Calculated properties

compound & theory & remark & σ[ε(+2/0) − E$_v$] across sites at the VBM [eV] \\
\hline
self-trapped holes (a peroxide at charge +2) in amorphous In-Ga-Zn oxide (In:Ga:Zn = 1:1:2) & DD-PBE0 & a learned potential made the glass; not checked against measurements, and a related check on crystals missed & 0.14 \\